{"compound": "Si(111) covered by 1 ML H (one per top Si atom)", "system": "etch step (*Si)3SiF + HF(g) + H2O(g) → (*Si)2SiF2 + *SiH + H2O(g) (HF breaking the Si-Si back bond, with H2O as the proton's relay), surface area of 1.15 nm² per cell", "method": "r2SCAN+rVV10", "remark": "other bonds change too", "zero-point correction to the activation barrier from the adsorbed state [eV]": -0.13, "ZPE(TS) − ZPE(separated reactants) [eV]": 0.03, "ΔZPE of reaction (separated reactants → separated products) [eV]": 0.03}